Task: estimate the PBEsol result for a neutral germanium monovacancy (V_Ge) (site 3 of 4) in Hf5Ti5Ge6 (#38) (32 atoms/cell).
Answer: density of states N(E) averaged over approximately EF ± 0.4 eV 0.727 states/eV per atom

Task: estimate the LDA result for TaCo4Al3 (#139).
Answer: density of states N(E) averaged over approximately EF ± 0.4 eV 0.631 states/eV per atom, DOS spin polarization near EF 10.67 % and max. atomic spin moment ms 0.468 μ_B

Q: What does BEEF-vdW give for CaCu4P2 (#166)?
A: The density of states N(E) averaged over approximately EF ± 0.4 eV is 0.186 states/eV per atom.

Q: What does N12 give for a neutral tungsten monovacancy (V_W) (site 3 of 3) in Ta3W2Mo (#65) (36 atoms/cell)?
A: The density of states N(E) averaged over approximately EF ± 0.4 eV is 0.821 states/eV per atom.

Task: estimate the PBEsol result for Ta2Ru3Co3 (#115).
Answer: density of states N(E) averaged over approximately EF ± 0.4 eV 1.103 states/eV per atom

Task: estimate the optB86b-vdW result for a vanadium atom occupying a germanium lattice site in Hf3Ge2 (#127) (1 out of 12).
Answer: density of states N(E) averaged over approximately EF ± 0.4 eV 0.688 states/eV per atom

Task: estimate the PBEsol result for V4AuC3 (#194).
Answer: density of states N(E) averaged over approximately EF ± 0.4 eV 0.554 states/eV per atom, isotropic shear modulus μ (Hill approximation) 126.5 GPa, Young's modulus (Voigt–Reuss–Hill average) 325.4 GPa, C11 470.9 GPa, C12 161.8 GPa and C13 148.3 GPa

Q: What does PBEsol give for Ti2Ni2GeSi (#26)?
A: The density of states N(E) averaged over approximately EF ± 0.4 eV is 0.536 states/eV per atom.

Task: estimate the PBEsol result for Cd substituting for In in Sr3MgIn (C2/c) (1 in 6).
Answer: density of states N(E) averaged over approximately EF ± 0.4 eV 0.772 states/eV per atom

Task: estimate the HSE06 result for a substitutional lead dopant (Pb_Ag) in metallic silver (1 out of 27) (remark: doubtful).
Answer: density of states N(E) averaged over approximately EF ± 0.4 eV 0.245 states/eV per atom

Task: estimate the r2SCAN result for neutral vanadium on the scandium site in ScV2Ga4 (#139) (28 atoms/cell).
Answer: density of states N(E) averaged over approximately EF ± 0.4 eV 0.504 states/eV per atom, DOS spin polarization near EF 11.20 %, total magnetic moment per cell 0.823 μ_B and max. atomic spin moment ms 2.366 μ_B

Task: estimate the HSE06 result for filled skutterudite ThPt4Ge12.
Answer: density of states N(E) averaged over approximately EF ± 0.4 eV 0.379 states/eV per atom

Q: What does SOGGA give for a bromine atom occupying a sulfur lattice site (Br_S) in TaNb4Se2S2 (#12) (1 out of 6)?
A: The density of states N(E) averaged over approximately EF ± 0.4 eV is 0.519 states/eV per atom.

Task: estimate the HSE06 result for a tantalum atom occupying a tungsten lattice site (Ta_W) in WIr3 (#221) (1 out of 8).
Answer: density of states N(E) averaged over approximately EF ± 0.4 eV 0.508 states/eV per atom

Q: What does MS0 give for neutral carbon on the sulfur site (C_S) (site 2 of 2) in Y8CSe3S4 (#166) (32 atoms/cell)?
A: The density of states N(E) averaged over approximately EF ± 0.4 eV is 0.303 states/eV per atom.

Task: estimate the HSE06 result for neutral silver on the copper site (Ag_Cu) (8-fold site) in AgCu2Al (#99) (32 atoms/cell).
Answer: density of states N(E) averaged over approximately EF ± 0.4 eV 0.208 states/eV per atom